Simulation summary

compound; system; method; remark; valence band maximum relative to the vacuum above [eV]; conduction band minimum relative to the vacuum above [eV]
bilayer of PtSSe (Se-Pt-S from the bottom) on PtSSe (S-Pt-Se from the bottom) in AbC AcB stacking; stacking listed bottom to top, anions in uppercase; optB86b-vdW; not checked against measurements; -6.103; -5.152